First-principles data

GdPd₃ (Pm3̄m) by vdW-DF3-opt2 → Gd spin moment 6.93 μ_B